First-principles data

Task: estimate the OFR2 result for CCr₃N₃Nb (space group P3m1, no. 156).
Answer: volume 9 Å³ per atom

Task: estimate the HSE06 result for Rh2O3(II)-type Fe₂O₃ ([100] axis strained by +1%, remaining dimensions unchanged).
Answer: net moment 2.0 μB per atom
As measured, unstrained Fe2O3 (γ, Fd-3m) has a saturation moment per atom of 0.48 μB (per Fe8/3O4 formula unit).

Task: estimate the r2SCAN result for FeNi₃PdPt₃ (space group P4mm, no. 99).
Answer: energy of formation -0.1 eV per atom

Task: estimate the SevenNet-0 (machine-learned potential) result for Mn₇Pt (space group P4/mmm, no. 123) (remark: not the ground state).
Answer: bulk modulus 173 GPa

Task: estimate the PET-OMat-S (machine-learned potential) result for Ge₁₄SiSn (space group P3m1, no. 156).
Answer: lowest optical phonon at the zone centre (negative if imaginary) 28.98 cm⁻¹

Q: What does HSE06+D3 give for ITe₂ (space group C2/m, no. 12) (under +6.75% shear between [001] and [010])?
A: The calculated smallest direct gap is 1.375 eV, the energy relative to the unstrained cell is 5.488 meV/atom and the shear stress is 0.631 GPa.

Q: What does r2SCAN give for CoPtNi3Al5 (space group P4mm) (P4mm order with 9% unlike pairs)?
A: The net moment is 0.1 μB per atom.

Task: estimate the r2SCAN+D3(BJ)-ATM result for C₆H₁₁NSe₅ (space group P1, no. 1) (at 4 gigapascals).
Answer: mean electron mass 1.12 electron masses

Q: What does HSE06 give for CdLi₂STe (space group P3m1, no. 156) (biaxially strained by +1.5% in the (0001) plane)?
A: The lattice constant a is 4.367 Å, the lattice constant c is 6.907 Å, the density is 4.162 g/cm³, the mean distance to the nearest neighbour is 2.638 Å, the shortest distance from Cd to its first shell of neighbours is 2.521 Å and the longest distance from Cd to its first shell of neighbours is 2.813 Å.

Task: estimate the AM05 result for Co₂Si (space group Fm-3m, no. 225).
Answer: density of states within about 0.2 eV of the Fermi level 1.418 states/eV per atom, mean Fermi velocity 3.022 10⁵ m/s, spin polarisation near the Fermi level -42.01 % and largest spin moment on one atom 0.300 μB

Q: What does LDA give for C10H12N2O8Te2 (space group P-1)?
A: The calculated band gap is 2.3 eV.

Q: What does HSE06 give for InNiSb (space group F-43m)?
A: The volume is 20 Å³ per atom.

Q: What does r2SCAN give for LiNaAl2Se4 (space group I-42m)?
A: The lowest optical phonon at the zone centre (negative if imaginary) is 78.88 cm⁻¹.

Q: What does PBEsol give for As₄Ga₄HgS (space group R3m, no. 160) (biaxially strained by +2.4% in the (10-10) plane)?
A: The energy relative to the unstrained cell is 10.53 meV/atom and the mean in-plane stress, positive in tension is 3.039 GPa.

Q: What does PBEsol give for AlCo₄Ni₃ (space group P2/m, no. 10)?
A: The net moment is 0.9 μB per atom.

Q: What does PBEsol give for CP₄Si₂ (space group Aea2, no. 41)?
A: The density of states within about 0.4 eV of the Fermi level is 0.156 states/eV per atom.

Q: What does PBEsol give for CdIn₂O₆Si (space group R3, no. 146) (R3 ordering, 38% unlike pairs)?
A: The volume is 11 Å³ per atom.

Task: estimate the vdW-DF2 result for Al₄CoNiRu₂ (space group P4/mmm, no. 123) (P4/mmm ordering, 100% unlike pairs).
Answer: density of states within about 0.4 eV of the Fermi level 0.344 states/eV per atom

Q: What does r2SCAN give for double perovskite Ba₂O₆SbY (under +2.25% shear between [110] and [001])?
A: The energy relative to the unstrained cell is 1.804 meV/atom and the shear stress is 1.725 GPa.

Task: estimate the LDA result for HfO₁₀SnZr₃ (space group R3m, no. 160).
Answer: hole mass (harmonic mean over directions) 0.868 m_e

Task: estimate the PBEsol result for Mg₂N₄SiSn (space group I-4, no. 82).
Answer: lowest optical phonon at the zone centre (negative if imaginary) 225.8 cm⁻¹, mean electronic relative permittivity 5.277, long-wavelength refractive index (mean over directions) 2.297 and birefringence (extraordinary less ordinary index) 0.091

Task: estimate the r2SCAN result for Ti3Ga4 (space group Immm).
Answer: longest distance from Ga to its first shell of neighbours 3.071 Å

Task: estimate the MACE-MPA-0 (machine-learned potential) result for MoNi₉Sb₂ (space group P4/mmm, no. 123) (remark: without LO-TO splitting).
Answer: top optical phonon 218 cm⁻¹

Task: estimate the r2SCAN result for Hf2Nb2WC5 (space group R3m) (R3m order with 10% unlike pairs).
Answer: energy of formation -0.7 eV per atom

Task: estimate the PBEsol result for CoGaNiTa (space group P-42m, no. 111).
Answer: energy of formation -0.4 eV per atom

Q: What does r2SCAN+SOC give for Na2ThP2 (space group P-3m1)?
A: The energy of formation is -1.0 eV per atom.

Task: estimate the r2SCAN result for La₃MgO (space group Pmmm, no. 47).
Answer: lattice constant a 3.761 Å, lattice constant b 5.033 Å, lattice constant c 7.269 Å, density 5.515 g/cm³ and mean distance to the nearest neighbour 2.767 Å

Q: What does PET-OMat-S (machine-learned potential) give for CGe14Si (space group P3m1)?
A: The energy of formation is 0.2 eV per atom.

Task: estimate the r2SCAN result for Ge₃Mg₂S₆Zn (space group P2/m, no. 10) (at 9 gigapascals).
Answer: lattice constant a 6.242 Å, lattice constant b 3.610 Å, lattice constant c 8.845 Å, density 4.368 g/cm³, mean distance to the nearest neighbour 2.540 Å and shortest distance from S to its first shell of neighbours 2.531 Å

Q: What does HSE06 give for L12 Al₃Nb (remark: doubtful: it includes the strain energy of another functional's geometry)?
A: The energy of formation is -0.3 eV per atom.
As measured, Al3Nb (I4/mmm) has a formation enthalpy of -28.4 kcal/mol (298 K).

Q: What does MACE-MPA-0 (machine-learned potential) give for TiNiGe (space group P4/nmm)?
A: The elastic constant C44 is 55.24 GPa, the Poisson's ratio (Hill average) is 0.339, the longitudinal speed of sound in a polycrystal is 5.540 km/s, the transverse speed of sound in a polycrystal is 2.733 km/s and the elastic Debye temperature is 377.6 K.

Q: What does r2SCAN give for Ga3Al2N2P3 (space group Cm)?
A: The mean distance from the P site to its 4 nearest neighbours is 2.325 Å.